{"compound": "AlNaSi", "space_group": "P4/nmm", "method": "r²SCAN", "density of states within about 0.2 eV of the Fermi energy [states/eV per atom]": 0.096}
{"compound": "rock-salt NV", "method": "vdW-DF", "density of states within about 0.2 eV of the Fermi energy [states/eV per atom]": 0.848, "mean Fermi speed [10⁵ m/s]": 4.351}
{"compound": "Co3Fe2Pt3", "space_group": "P4mm", "system": "+0.5% uniaxial strain along [100]", "method": "DFT-LDA", "density of states within about 0.2 eV of the Fermi energy [states/eV per atom]": 0.894, "electron spin polarization in an energy window around E_F [%]": -27.64, "largest local magnetic moment (spin contribution) [μ_B]": 2.925}
{"compound": "TaNbC2", "space_group": "P3m1", "system": "on the lattice of TaNbN2", "method": "GGA-PBE", "density of states within about 0.2 eV of the Fermi energy [states/eV per atom]": 0.673, "mean Fermi speed [10⁵ m/s]": 3.998}
{"compound": "Co4Cu", "space_group": "Cm", "system": "-3% uniaxial strain along [100]", "method": "GGA-PBEsol", "density of states within about 0.2 eV of the Fermi energy [states/eV per atom]": 0.968, "electron spin polarization in an energy window around E_F [%]": -64.77, "largest local magnetic moment (spin contribution) [μ_B]": 1.547, "uniaxial stress σ (positive in tension) [GPa]": -8.032}
{"compound": "AuCuPdSn", "space_group": "Pmm2", "method": "r²SCAN", "density of states within about 0.2 eV of the Fermi energy [states/eV per atom]": 0.347}
{"compound": "CHfNV", "space_group": "R3m", "method": "GGA-PBE", "density of states within about 0.2 eV of the Fermi energy [states/eV per atom]": 0.440, "mean Fermi speed [10⁵ m/s]": 4.098}
{"compound": "GePb", "space_group": "F-43m", "system": "+2.25% biaxial strain in the (110) plane", "method": "WC", "density of states within about 0.2 eV of the Fermi energy [states/eV per atom]": 0.227, "mean Fermi speed [10⁵ m/s]": 7.625}
{"compound": "Cu", "method": "GGA-PBE", "density of states within about 0.2 eV of the Fermi energy [states/eV per atom]": 0.305, "mean Fermi speed [10⁵ m/s]": 10.87, "shear modulus (VRH average) [GPa]": 50.34, "E_VRH [GPa]": 134.9, "second-order elastic constant C11 [GPa]": 175.4, "second-order elastic constant C12 [GPa]": 123.5, "experimental value": "shear modulus = 46 GPa (99.90% pure), Young's modulus = 130 GPa (fcc, 298 K), C11 = 168 GPa (fcc, single crystal, 298 K), C12 = 122.1 GPa (fcc)"}
{"compound": "Ge2LaPd2", "space_group": "I4/mmm", "method": "WC", "density of states within about 0.2 eV of the Fermi energy [states/eV per atom]": 0.568}
{"compound": "SSeTi", "space_group": "P3m1", "method": "PBE+D3(BJ)", "density of states within about 0.2 eV of the Fermi energy [states/eV per atom]": 0.290}
{"compound": "GeSiV6", "space_group": "P-6m2", "method": "GGA-PBEsol", "density of states within about 0.2 eV of the Fermi energy [states/eV per atom]": 1.217}
{"compound": "CoO2Pd delafossite", "method": "PW91", "remark": "doubtful", "density of states within about 0.2 eV of the Fermi energy [states/eV per atom]": 0.187}
{"compound": "Zr2Au", "space_group": "I4/mmm", "method": "r²SCAN", "density of states within about 0.2 eV of the Fermi energy [states/eV per atom]": 0.450, "mean Fermi speed [10⁵ m/s]": 4.506}
{"compound": "Si3Sn2", "space_group": "Cm", "system": "-2% biaxial strain in the (001) plane", "method": "SCAN", "remark": "doubtful", "density of states within about 0.2 eV of the Fermi energy [states/eV per atom]": 0.072}
{"compound": "B2 IrAl", "space_group": "Pm-3m", "method": "DFT-LDA", "remark": "doubtful", "density of states within about 0.2 eV of the Fermi energy [states/eV per atom]": 0.231}